Computed values

At the HSE06 with spin-orbit coupling level, CuSr$_2$LiN$_2$ [Pmmm, #47] shows a difference between the direct and fundamental band gaps (HSE06+SOC) of 0.00 eV and an E$_g$(HSE06) − E$_g$(HSE06+SOC) of 0.00 eV.